crystal; space group; expt.; functional; result
BiV3O9; C222_1; -; r²SCAN; "powder SHG coefficient 0.89 pm/V; largest nonlinear optical coefficient d with fundamental and second harmonic polarised in the same direction 1.22 pm/V; Miller's delta 0.022 pm/V"
Mg2CdO3; Cc; -; r²SCAN; "powder SHG coefficient 2.94 pm/V; largest nonlinear optical coefficient d with fundamental and second harmonic polarised in the same direction 5.90 pm/V; Miller's delta 0.188 pm/V"
SnB5O7F3; Cmc2_1; -; r²SCAN; "powder SHG coefficient 1.45 pm/V; largest nonlinear optical coefficient d with fundamental and second harmonic polarised in the same direction 2.47 pm/V; Miller's delta 0.271 pm/V"
Cd4Be3Si3O12Te; P-43n; -; r²SCAN; "powder SHG coefficient 0.54 pm/V; largest nonlinear optical coefficient d with fundamental and second harmonic polarised in the same direction 0.73 pm/V; refractive index (RI) 1.845; Miller's delta 0.039 pm/V"
stannite-type CuZn2InS4; -; -; r²SCAN; "powder SHG coefficient 4.32 pm/V; largest nonlinear optical coefficient d with fundamental and second harmonic polarised in the same direction 5.90 pm/V; Miller's delta 0.025 pm/V"
anti-Ruddlesden–Popper Ca4Bi2O; -; -; r2SCAN+rVV10; "powder SHG coefficient 0.00 pm/V; largest nonlinear optical coefficient d with fundamental and second harmonic polarised in the same direction 0.00 pm/V"
ZnGa2TeSe3; P1; -; r²SCAN; "powder SHG coefficient 42.0 pm/V; largest nonlinear optical coefficient d with fundamental and second harmonic polarised in the same direction 65.9 pm/V; Miller's delta 0.159 pm/V"
B2AsP; I-42d; -; r²SCAN; "powder SHG coefficient 10.6 pm/V; largest nonlinear optical coefficient d with fundamental and second harmonic polarised in the same direction 14.5 pm/V; Miller's delta 0.020 pm/V"
indium sulfide; Imm2; -; r²SCAN; "powder SHG coefficient 20.4 pm/V; largest nonlinear optical coefficient d with fundamental and second harmonic polarised in the same direction 32.1 pm/V; Miller's delta 0.209 pm/V"
Hf2Sb2S7; Imm2; -; r²SCAN; "powder SHG coefficient 21.3 pm/V; largest nonlinear optical coefficient d with fundamental and second harmonic polarised in the same direction 29.3 pm/V; Miller's delta 0.054 pm/V"
Li7NbO6; R3; -; r²SCAN; "powder SHG coefficient 0.95 pm/V; largest nonlinear optical coefficient d with fundamental and second harmonic polarised in the same direction 1.39 pm/V; Miller's delta 0.070 pm/V"
cadmium telluride; -; refractive index = 2.67 (infrared); r²SCAN; "powder SHG coefficient 58.8 pm/V; largest nonlinear optical coefficient d with fundamental and second harmonic polarised in the same direction 80.3 pm/V; refractive index (RI) 2.736; Miller's delta 0.215 pm/V"
Ga2Se2S; Cc; -; r²SCAN; "powder SHG coefficient 16.6 pm/V; largest nonlinear optical coefficient d with fundamental and second harmonic polarised in the same direction 38.1 pm/V; Miller's delta 0.118 pm/V"
YBiMg2O6; R3; -; r²SCAN; "powder SHG coefficient 7.41 pm/V; largest nonlinear optical coefficient d with fundamental and second harmonic polarised in the same direction 10.3 pm/V; Miller's delta 0.227 pm/V"
Ba2WMoO8; I-4; -; r²SCAN; "powder SHG coefficient 0.07 pm/V; largest nonlinear optical coefficient d with fundamental and second harmonic polarised in the same direction 0.10 pm/V; Miller's delta 0.006 pm/V"
Zn3ScAlO6; R3m; -; r²SCAN; "powder SHG coefficient 0.93 pm/V; largest nonlinear optical coefficient d with fundamental and second harmonic polarised in the same direction 1.16 pm/V; Miller's delta 0.042 pm/V"
CaAu2SnSe4; I222; -; r²SCAN; "powder SHG coefficient 12.7 pm/V; largest nonlinear optical coefficient d with fundamental and second harmonic polarised in the same direction 17.4 pm/V; Miller's delta 0.053 pm/V"
ZnIn2Se3S; P1; -; r²SCAN; "powder SHG coefficient 28.3 pm/V; largest nonlinear optical coefficient d with fundamental and second harmonic polarised in the same direction 42.2 pm/V; Miller's delta 0.165 pm/V"
Ba2SiSe5; Cm; -; r²SCAN; "powder SHG coefficient 24.2 pm/V; largest nonlinear optical coefficient d with fundamental and second harmonic polarised in the same direction 41.8 pm/V; Miller's delta 0.245 pm/V"
3R-molybdenum disulfide; R3m; -; r²SCAN; "powder SHG coefficient 7.07 pm/V; largest nonlinear optical coefficient d with fundamental and second harmonic polarised in the same direction 12.3 pm/V; Miller's delta 0.006 pm/V"
neodymium formate; R3m; -; r²SCAN; "powder SHG coefficient 1.69 pm/V; largest nonlinear optical coefficient d with fundamental and second harmonic polarised in the same direction 2.41 pm/V; Miller's delta 0.236 pm/V"
SrNb6O16; Amm2; -; r²SCAN; "powder SHG coefficient 1.57 pm/V; largest nonlinear optical coefficient d with fundamental and second harmonic polarised in the same direction 2.41 pm/V; Miller's delta 0.015 pm/V"